Simulation summary

crystal & space group & functional & result \\
\hline
Ba$_3$Zn$_2$P$_4$ (barium zinc phosphide) & C2/m, monoclinic & r²SCAN+rVV10 & elastic constant (C11) 111 GPa; elastic constant (C12) 30.6 GPa; elastic constant (C13) 22.2 GPa; elastic constant (C22) 86.7 GPa; elastic constant (C23) 38.1 GPa; elastic constant (C33) 90.2 GPa \\
La$_3$Bi$_2$Te (lanthanum bismuth telluride) & Immm, orthorhombic & r²SCAN+rVV10 & elastic constant (C11) 95.2 GPa; elastic constant (C12) 13.7 GPa; elastic constant (C13) 58.4 GPa; elastic constant (C22) 141 GPa; elastic constant (C23) 13.5 GPa; elastic constant (C33) 93.9 GPa \\
CsNa$_2$Li$_4$B$_7$O$_{14}$ & P$\bar{1}$, triclinic & DFT-r2SCAN & elastic constant (C44) 40.2 GPa; elastic constant (C55) 39.1 GPa; elastic constant (C66) 15.2 GPa; elastic constant (C14) -0.2 GPa; elastic constant (C15) 6.9 GPa; elastic constant (C16) -0.4 GPa \\
Mg-Au-Bi compound MgAu$_2$Bi & P4/mmm, tetragonal & DFT-r2SCAN & elastic constant (C11) 99.1 GPa; elastic constant (C12) 74.3 GPa; elastic constant (C13) 76.3 GPa; elastic constant (C33) 102 GPa; elastic constant (C44) 25.2 GPa; elastic constant (C66) 22.7 GPa \\